DFT results

| Crystal | Space group | System | Functional | Remark | Result | expt. |
|---|---|---|---|---|---|---|
| GeN2Ti3 | P63/mmc, No. 194 | - | WC | doubtful: it includes the strain energy of another functional's geometry | formation energy from the elements -1.7 eV per atom | - |
| ordered Ga0.2Al0.8P | I-4m2, No. 119 | in the GaAl4As5 lattice | DFT-PBEsol | - | Debye temperature (elastic) 491.9 K | - |
| AlO6Y3 | R3, No. 146 | - | WC | doubtful | hole effective mass (harmonic mean over directions) 2.133 m_e | - |
| V2Pt3 | Immm | at 1.5 GPa | DFT (r2SCAN) | - | computed electronic band gap 0.0 eV | - |
| Co6InSb | P4/mmm | - | hybrid DFT (HSE06) | - | electronic DOS in a window of about ±0.2 eV centered on the Fermi energy 0.208 states/eV per atom; DOS spin polarization near EF 26.34 %; maximum atom-resolved spin moment 1.752 Bohr magnetons | - |
| AgAl3Mg4 | P4/mmm, No. 123 | - | HSEsol+SOC | - | computed electronic band gap 0.0 eV | - |
| FeGe4NiY2 | Amm2, No. 38 | - | hybrid DFT (HSE06) | - | computed electronic band gap 0.0 eV | - |
| Fe3Hf4Mn | P4/mmm, No. 123 | pressure: 4 GPa | optPBE-vdW | - | electronic DOS in a window of about ±0.2 eV centered on the Fermi energy 0.582 states/eV per atom; maximum atom-resolved spin moment 0.004 Bohr magnetons | - |
| CoGaB2O6 | R-3 | no spin | DFT-PBEsol | - | E − E(FM start) -822.1 meV per Co atom | - |
| V3InN | Cmcm | - | hybrid DFT (HSE06) | - | formation energy from the elements -0.5 eV per atom | - |
| Bi2Te3 | Fdd2 | - | DFT (LDA) | - | computed lowest direct band-gap energy E_dir 0.413 eV | Bi2Te3 (R-3m): smallest direct gap = 0.18 eV |
| Cu4La4O4SSe3 | P4mm, No. 99 | +0.8% [110] uniaxial strain | evGW0@PBEsol | - | computed electronic band gap 2.7 eV | - |
| TiPtNi2Si4 | Pm | - | MACE-MPA-0 (machine-learned potential) | doubtful: it relaxed to a cell whose proportions differ from the given one's by over 8% | formation energy from the elements -0.5 eV per atom | - |
| Ni3PdPtZr | Cm, No. 8 | Cm-ordered, unlike-pair fraction 33% | PET-OMat-S (machine-learned potential) | - | cell volume per atom 14 Å3/atom | - |
| LaMnSb2 | P4/nmm | - | DFT (r2SCAN) | - | computed electronic band gap 0.0 eV | - |
| Co2Fe3Sn3 | Pmmm, No. 47 | - | PBEsol+DMFT | - | max. long-lived d moment (PM state) 2.501 Bohr magnetons; max. d-shell μ_inst 2.708 Bohr magnetons | - |
| C3SiTi8 | R-3m, No. 166 | - | DFT-PBEsol | - | electronic DOS in a window of about ±0.4 eV centered on the Fermi energy 0.700 states/eV per atom | - |
| FSe2 | C2/m, No. 12 | - | DFT (LDA) | doubtful: the smearing may have much effect on the result | lowest zone-centre optic mode frequency (negative when imaginary) 38.10 cm-1 | - |
| CBrAs | R3m | -0.5% biaxial strain in the (0001) plane | r2SCAN+D3(BJ) | doubtful | conduction-band effective mass 1.10 m_e | - |
| Ni6PdPt | Fm-3m, No. 225 | - | DFT-PBEsol | - | computed electronic band gap 0.0 eV | - |
| Ca2I6Mn | P-31m, No. 162 | pressure: 1 GPa | rev-vdW-DF2 | - | maximum atom-resolved spin moment 4.332 Bohr magnetons | - |
| CoNi5 | P4/mmm | +1.5% biaxial strain in the (001) plane | r2SCAN-L | - | magnetic moment per atom 0.8 μ_B/atom | - |
| GeIr | F-43m, No. 216 | - | SCAN | - | electronic DOS in a window of about ±0.2 eV centered on the Fermi energy 0.411 states/eV per atom; Fermi-surface average of vF 7.915 10⁵ m/s | - |
| Au4MgPd4 | I4/mmm, No. 139 | - | EAM (force field) | - | lowest zone-centre optic mode frequency (negative when imaginary) 63.87 cm-1 | - |